{"formula": "forward reaction of the aqueous equilibrium Si(OH)3(N(CH3)(SiH3)) + H2O ⇌ SiH3(NHCH3) + Si(OH)4", "case": "undissociated solutes at 1 mol L⁻¹ in pure water, no explicit solvent molecules", "xc": "PBE0-D3(BJ)/SMD//B3LYP-D4", "remark": "checked against only a few measurements", "change in Gibbs energy on reaction at 25 °C [kJ mol⁻¹]": -43.2}
{"formula": "OH-terminated α-cristobalite SiO2(101) bearing 4.9 single Si–OH groups per square nanometer", "case": "Si atom (in C3H9O4Si; bonded to 2 O and C, and to O of the surface) of the adsorbed product of the step O-SiHMe(OEt)* + O3 → O-SiMe(OEt)(OOOH)* (earlier: SiHMe(OEt)2 binds at O-H and loses OEt as EtOH), at a coverage of 0.61/nm²", "xc": "HSE06 ΔSCF on r2SCAN+rVV10 geometries", "remark": "its lab check passed, but had no case like this; the product may have lower forms", "Si 2p3/2 BE (vs. E_vac of the adsorbate-free surface, one-point calibration to experiment) [eV]": 108.22, "Si 2p3/2 BE shift from the substrate signal [eV]": -0.47}
{"formula": "P42/nmc tetragonal Hf0.5Zr0.5O2, Ba on 3.12% of cation sites, compensating O vacancies on 1.56% of O sites", "case": "in-plane lattice fixed to the polar phase's (001) plane at +2% biaxial strain, most stable orientation of this phase, one Zr16Hf15BaO63 special quasirandom structure", "xc": "HSE06 on r2SCAN+rVV10 geometries", "remark": "the same calculation in r2SCAN+rVV10 missed its lab check; the tetragonal cell is distorted, and is tetragonal only on average", "relative energy (polar Pca2_1 film = 0) [meV per formula unit]": 47.4}
{"formula": "amorphous In-Ga oxide (In:Ga = 3:1)", "case": "O atom (bonded to 4 In; 3.16 Å from the defect) at an O vacancy holding one H (charge -1; as H on metal; the missing O was bonded to 4 In; nearest metals In at 2.0 Å, In at 2.3 Å, In at 2.3 Å, In at 2.3 Å and In at 3.6 Å)", "xc": "LAK on r2SCAN geometries", "remark": "such values missed their lab check; a learned potential made the glass; it may ionize in a larger cell; metals trap two of the electrons, and in HSE06 such forms are almost never as stable as charge +1", "oxygen-17 quadrupolar coupling C_Q [MHz]": -3.30}
{"formula": "(0001) surface of ruthenium with every fcc hollow occupied by one hydrogen atom", "case": "Hf atom (in C16H41HfN4, which has no bond to the surface; bonded to 4 N) of reacted Hf(NEt2)4 (turned into C16H41HfN4 (with H from the slab, with no bond to the surface)), at a coverage of 0.63/nm²", "xc": "r2SCAN on r2SCAN+rVV10 geometries", "remark": "other products may be lower; a charge-transfer final state, so the main line may lie higher", "q_Bader(Hf) with the core hole (hole charge included) [e]": 2.11, "Bader electrons gained by the adsorbate upon core-hole creation (overestimates the charge transfer)": 0.78}
{"formula": "Pt substituting for Si, plus added H, near the SiO2/Si(001) interface in structural model 3", "case": "in the silicon, 3.4 Å away from interface 1", "xc": "hybrid DFT (HSE06)", "remark": "one site in one model", "total spin magnetic moment (q = -2) [μ_B]": 1, "largest Hirshfeld-projected spin on any one atom, an Pt atom, charge state -2 [μ_B]": 0.25}
{"formula": "interstitial hydrogen near the interface between amorphous Al2O3 and monolayer MoS2", "case": "2.4 Å inside a-Al2O3 from interface 1, coordinated by 1 O (q = +1) or 1 H (q = -1)", "xc": "HSE06+D3(BJ)", "remark": "one site in one model; a metastable level; the defect moves or rebonds away from this site; this method missed its lab check; includes rebonding", "ΔQ (0/-1) [amu^½ Å]": 4.1}
{"formula": "bare Mo(110)", "case": "band of the in-plane vibration of H bonded to three Mo (the lower in wavenumber of 2 such; one mode per cell) at the reacting site after the step SiHMe3 → SiMe3* + H*, 1.1 nm² cell", "xc": "r2SCAN+rVV10", "remark": "not checked against measurements; the product may have lower forms", "IR band intensity per simulation cell (electric field along the surface normal) [km/mol]": 0.0}
{"formula": "HfCp(NMe2)3 adsorbed on bare GaN(10-10)", "case": "intact molecule, surface coverage 0.55 nm^-2", "xc": "r2SCAN+rVV10", "remark": "partly dissociated, with a bond stretched by over 18%; at best metastable, as a reacted form is lower in r2SCAN+rVV10", "net Bader charge of the adsorbate [e]": 0.16, "adsorbate-induced shift of the vacuum level [eV]": -0.88}
{"formula": "molybdenite (moly disulfide)", "sg": "P63/mmc, #194", "case": "N(S)-N(S) associate, 2H polytype, at the measured lattice, charge 0, D3h symmetry, local vibrational mode: the highest of 4, mainly a stretch of N-N", "xc": "DFT (r2SCAN)", "remark": "the structure may be metastable in r2SCAN", "fraction of the mode's kinetic energy on the other of the two defect N atoms": 0.48, "fraction of the mode's kinetic energy on one of the two N atoms of the defect": 0.48, "polar angle θ of the displacement relative to c (other N of the two in the defect) [degrees]": 1}
{"formula": "amorphous In-Ga-Zn-O (In:Ga:Zn = 4:2:3)", "case": "In atom (neighbours O at 2.07, 2.12, 2.13, 2.16 and 2.34 Å; nearest metal Zn at 3.11 Å; 5.35 Å from the defect) at an O vacancy holding one H (charge 0; as H on metal; the missing O was bonded to 3 In; nearest metals In at 2.1 Å, In at 2.2 Å, In at 2.3 Å, Ga at 3.0 Å and Zn at 3.4 Å)", "xc": "HSE06 on r2SCAN geometries", "remark": "not checked against measurements; a learned potential made the glass; it may ionize in a larger cell; this method's Ga and In couplings were 30 to 70% too small in two measured radicals; the isotropic part lacks core polarization; this form is never the stable one in HSE06", "isotropic part of the ¹¹⁵In hyperfine tensor [MHz]": 107, "smallest-magnitude principal value of the ¹¹⁵In hyperfine tensor [MHz]": 106, "principal value of A(¹¹⁵In) with the second-largest magnitude [MHz]": 107, "largest-magnitude principal value of the ¹¹⁵In hyperfine tensor [MHz]": 109}
{"formula": "bare (110) face of In0.5Ga0.5As", "case": "O atom (bonded to 2 O) of intact adsorbed O3, at a coverage of 0.69/nm²", "xc": "HSE06 ΔSCF on r2SCAN+rVV10 geometries", "remark": "not checked against measurements; the alloy is an ordered stand-in; at best metastable, as a reacted form is lower; less sure, as electrons probably drifted into a level that the hole pulls down", "O 1s BE shift relative to gas-phase O3, O bonded to 2 O [eV]": -9.35}
{"formula": "α-AlF3(01-12) at its fivefold site", "case": "reaction Al(OiPr)2* + F* → Al vacancy + AlF(OiPr)2(g) at a top Al atom (originally bonded to 5 F), 1.92 nm² cell", "xc": "ωB97M-V//r2SCAN+rVV10", "remark": "not checked against measurements; a state may be metastable", "desorption energy of the volatile etch product [eV]": 5.62}
{"formula": "reaction MoH2Cp2(g) + 4 Si2Cl6(g) → MoSi2(s) + 6 SiCl4(g) + 14/3 C2H2(g) + 2/3 CH4(g)", "xc": "optB88-vdW//rev-vdW-DF2", "remark": "this method missed its lab check, putting depositions too far uphill", "electronic reaction energy ΔEr [eV]": 7.62, "ΔrG at 200 °C, pi = 1 bar for every gas [eV]": 2.76, "ΔrG at 300 °C, pi = 1 bar for every gas [eV]": 1.84, "ΔrG at 400 °C, pi = 1 bar for every gas [eV]": 0.92}
{"formula": "SnS2 monolayer supported on a polar α-In2Se3-like In2Te3 monolayer", "case": "SnS2 (2×2) rotated 30° on the six-coordinate face of the polar monolayer (√3×√3), the latter strained to match and polarized away from the interface", "xc": "rev-vdW-DF2", "remark": "not checked against measurements; rough, as the gap is nearly or fully closed", "Ev(SnS2) − Ev(polar layer) [eV]": -1.368, "energy of the highest SnS2 valence state with respect to the vacuum underneath the polar layer [eV]": -5.967, "CBM of SnS2 relative to the CBM of the polar layer [eV]": -0.466, "energy of the SnS2 conduction band bottom minus the vacuum energy under the polar layer [eV]": -4.536}
{"formula": "interstitial F at the coincidence interface of Si-terminated CoSi2(111) with two sheets of graphene", "case": "area per solute 1.10 nm², commensurate at 3:7 surface cells, twist angle of 10.9°, in-plane strains of 0.1% and 0.1% in the graphene", "xc": "r2SCAN+rVV10", "remark": "not checked against measurements; an idealized interface, with no sites tried inside the graphene", "free-surface segregation energy from its most stable form, which pushes one Co off its site into an interstice, in bulk CoSi2 (negative if bound) (solute on the CoSi2 fracture surface) [eV]": -3.17}
{"formula": "Si0.5Ge0.5(100)-(2×1) with the dangling bond of every dimer atom saturated by one H", "case": "C atom (in C4H9O; bonded to 3 H and C; one of 3 alike) of reacted tBuOH (split into C4H9O (on Si) and H (on Ge)), at a coverage of 0.82/nm²", "xc": "r2SCAN on r2SCAN+rVV10 geometries", "remark": "one random arrangement of the alloy; other products may be lower", "Bader charge on C in the ground state [e]": -0.04, "q_Bader(C) with the core hole (hole charge included) [e]": -1.11, "Bader electrons gained by the adsorbate upon core-hole creation (overestimates the charge transfer)": 0.10, "spread of the C 1s initial-state shifts across like atoms (highest minus lowest) [eV]": 0.08}
{"formula": "fluorinated α-Al2O3 (0001) surface with an F coverage of 10.2 nm⁻²", "case": "reaction Al(acac)* + F* + Sn(acac)2(g) → Al(acac)2* + SnF(acac)(g) at a top Al atom (originally bonded to 3 F and 3 O), surface: rebuilt, cell area: 1.37 nm²", "xc": "rev-vdW-DF2//r2SCAN+rVV10", "remark": "not checked against measurements; crowded by its periodic images; the surface has many rebuilt forms, and lower ones may exist", "reaction energy for uptake of the ligand [eV]": -0.59}
{"formula": "gaseous LaH(OiPr)", "case": "name: hydrido(isopropoxo)lanthanum", "xc": "ωB97M-V//ωB97X-D3(BJ)", "remark": "not checked against measurements", "first adiabatic ionization energy [eV]": 5.00}
{"formula": "CH3C(CH)(O)O* → CH3C(C)(O)O* + H* on Ir(100)", "xc": "optB88-vdW//rev-vdW-DF2", "remark": "the same calculation in rev-vdW-DF2 missed its lab check", "ETS − EIS, with the adsorbed reactant as initial state [eV]": 0.83}
{"formula": "first transition state in the aqueous cleavage of the Si-O bond of Si(OH)3-OH by HF2⁻", "case": "2 further explicit waters, etchant at 1 mol/L, associative path; at this point: Si-F forms", "xc": "ωB97M-V/SMD//B3LYP-D4", "WBI(Si–O_leaving)": 0.73, "IAO net charge q(Si) of the central atom [e]": 1.91, "leaving O atom charge (IAO) [e]": -0.92, "Wiberg index for the partially formed Si-F bond": 0.23}
{"formula": "RuTi", "sg": "Pm-3m, #221", "case": "vacancy-mediated silicon diffusion, Ti-site substitutional–vacancy pair, vacancy also on the Ti site", "xc": "DFT (r2SCAN)", "remark": "not checked against measurements", "solute–vacancy binding energy (positive = attractive) [eV]": -0.02}
{"formula": "Al_6 supported on β-Si3N4 (10-10) with 4.5 NH2 per nm² and 4.5 NH per nm²", "case": "lowest-energy isomer identified, without surface reaction", "xc": "rev-vdW-DF2", "remark": "the same calculation in r2SCAN+rVV10 missed its lab check; a cluster changed between flat and heaped in this method; the flat form isn't level", "formation energy per atom with respect to bulk metal [eV]": 1.04, "per-atom atomization energy of the supported cluster, to free atoms and the bare surface [eV]": 2.31, "fragmentation energy into adsorbed clusters of 4 and 2 atoms [eV]": 1.66, "fragmentation energy into adsorbed clusters of 3 and 3 atoms [eV]": 1.55}
{"formula": "parallel bilayer of MgBr2 on GaSe midway between AbbA BcA and AbbA CaB stacking", "case": "registry given bottom first, anions in caps, strained to a shared lattice constant a", "xc": "HSE06-D3(BJ) on r2SCAN+rVV10 geometries", "remark": "not checked against measurements; sensitive to the layer spacing, which this method didn't relax", "ΔE relative to the AbbA BcA configuration [meV per unit cell]": 16.08}